Calculated properties

| Crystal | Space group | System | Theory | Result |
|---|---|---|---|---|
| Ti<sub>3</sub>Hf<sub>5</sub>C<sub>8</sub> | C2/m | - | PET-OMat-S (machine-learned potential) | mean atomic volume 12.4 Å³ per atom |
| SnSiO<sub>4</sub> | Cmmm | (0 1 0) surface plane, 9.7 Å thin film | DFT (r2SCAN) | electron affinity χ 5.29 eV |